DFT results

When tetragonal SnSi₂ [I4₁/amd, No. 141] is calculated with HSE06, the calculated electronic band gap is 0.63 eV. We ran PBE0 on Ag3InGa2Te6 [C2] (remark: doubtful: it includes the strain energy of another functional's geometry) and found that its mixing energy relative to AgGaTe₂ and AgInTe₂ in the P4̄m2 structure is -1.250 meV atom⁻¹.